Simulation summary

thermal ALD of Ir on Ir(111) from IrH(PF3)4, then H2, doses: 10 Pa for 2 s then 100 Pa for 10 s, with 5 s purges
functional: a mean-field microkinetic model on optB88-vdW//rev-vdW-DF2 (worse than guessing on published processes)
remark: this model missed its lab check; no growth of Ir; that may be false, as this functional puts deposition too far uphill
net number of Ir atoms deposited per unit area per cycle at 100 °C: 0.0084 atoms/nm²
net number of Ir atoms deposited per unit area per cycle at 200 °C: 0.12 atoms/nm²
net number of Ir atoms deposited per unit area per cycle at 300 °C: 0.087 atoms/nm²
net number of Ir atoms deposited per unit area per cycle at 400 °C: 0.059 atoms/nm²

thermal IrSi ALD on IrSi(011) (Si termination, b < a < c) with IrCp(C2H4)2 precursor followed by Si3H8 co-reactant, doses: 10 Pa for 2 s then 100 Pa for 10 s, with 5 s purges
functional: a mean-field microkinetic model on optB88-vdW//rev-vdW-DF2 (worse than guessing on published processes)
remark: this model missed its lab check; growth from the precursor alone may be false; the model has no sink for the precursor's carbon, so any that stays limits growth; no growth of IrSi, with solid SiC favoured; that may be false, as this functional puts deposition too far uphill
net number of Ir atoms deposited per unit area per cycle at 100 °C: 0.00 atoms/nm²
net number of Si atoms deposited per unit area per cycle at 100 °C: 0.00 atoms/nm²